First-principles data

When a B2CdIr5MgNi(201) slab (space group P2/m, No. 10) (non-spin-polarized) is calculated with r2SCAN, the surface formation energy is 2.03 J/m^2.
We ran r2SCAN on cubic double perovskite AlO6SbSr2 and found that its electronic part of the relative permittivity at the r²SCAN level is 3.64.
When C3Ga2Hg2Nb6 (space group P-3m1, No. 164) is calculated with r²SCAN+rVV10, the average surface energy γ_avg of the Wulff particle is 1.55 J/m^2, the proportion of the equilibrium particle surface occupied by the dominant facet type is 49 %, the particle flatness (Wulff model) is 1.9, the equilibrium crystal shape (ECS) elongation is 1, the equilibrium morphology sphericity is 0.81 and the formation energy of a 5 nm nanoparticle is -0.299 eV/atom.
We ran r²SCAN+rVV10 on KNbS14W6 (space group P-6, No. 174) and found that its ρ is 5.58 g/cm^3, its decomposition energy ΔE_d (compound minus competing phases) is -1 meV/atom and its cohesive energy E_c is 5.61 eV/atom.
We ran r2SCAN on CMoW (space group P31m, No. 157) and found that its bulk modulus B_0 is 333 GPa.
When a B3NaTa(0001) slab (space group R-3m, No. 166) is calculated with r²SCAN+rVV10, the surface formation energy is 0.59 J/m^2.
We ran HSE06 on Ge10Si7 (space group R-3m, No. 166) and found that its E_form is 0.05 eV/atom.
When NaTbS2 (space group Fd-3m) is calculated with r2SCAN, the E_form is -2.14 eV/atom.